Calculated properties

We ran HSE on substitutional In on the Mo site in freestanding 2H-MoS<sub>2</sub> monolayer (remark: such sites, shapes and spins missed their lab check) and found that its net spin moment (charge -2) is 1 μB, its distance from the In atom to its nearest neighbour, S (charge -2) is 2.52 Å and its Bader charge of the In atom (charge -2) is 1.41 e.

We ran HSE on V_C near the interface of SiO<sub>2</sub> on the polar faces of 4H-SiC (SiO<sub>2</sub> on C-face 4H-SiC(000-1), interface 2, 3.1 Å deep in the 4H-SiC, site with 4 Si neighbours) (remark: one site in one model) and found that its net spin moment (charge state -2) is 0.00 μB and its shortest distance across the vacancy, Si-Si (charge state -2) is 2.65 Å.

We ran HSE on Hf_Se point defect in suspended monolayer 1T-HfSe<sub>2</sub> (remark: the same atoms are lower as another defect; the spin is unsure; may be a broken-symmetry spin state; such sites, shapes and spins missed their lab check) and found that its net spin moment (charge 0) is 0.0 μB.

When Re on W's site in free-standing monolayer WSi2N4 is calculated with HSE (remark: such sites, shapes and spins missed their lab check), the net spin moment (charge -1) is 0.0 μB, the distance from the Re atom to its nearest neighbour, N (charge -1) is 2.07 Å and the Bader charge of the Re atom (charge -1) is 1.61 e.

We ran HSE on near-interface H interstitial in HfO<sub>2</sub>/Si(001) (0.3 Å into the Si from interface 1, the upper (001) face of Si against HfO2, bonded to 1 O at charge +1, bonded to 2 Hf at charge -1) (remark: one site in one model) and found that its net spin moment (charge state 0) is 1 μB, its length of the H atom's shortest bond, to Si (charge state 0) is 1.675 Å, its intrinsic atomic orbital (IAO) charge of the H atom (charge state 0) is -0.10 e and its largest Hirshfeld spin of one atom, on Si (charge state 0) is 0.18 μB.

We ran HSE on a regular Si-Si bond with added H near the interface of nitrided SiO2 on Si(001) (at a depth of 1.2 Å in the Si from interface 1) (remark: one site in one model; the defect moves or rebonds away from this site) and found that its net spin moment (charge state 0) is 1 μB, its length of the H atom's shortest bond, to Si (charge state 0) is 1.494 Å, its intrinsic atomic orbital (IAO) charge of the H atom (charge state 0) is -0.15 e and its largest Hirshfeld spin of one atom, on Si (charge state 0) is 0.52 μB.

When B on Si's site with added H near the interface of amorphous SiO2 on amorphous InGaZnO4 (model 2) (3.0 Å into the amorphous SiO2 from interface 1) is calculated with HSE (remark: one site in one model), the net spin moment (charge state +1) is 1 μB and the largest Hirshfeld spin of one atom, on O (charge state +1) is 0.84 μB.

When a lone N atom on a substrate-free pristine SiO<sub>2</sub> bilayer with a hexagonal lattice (at the maximum of the minimum-energy path through the sheet) is calculated with RPBE-D3(0) on r2SCAN+rVV10 geometries, the net spin moment is 3 μB.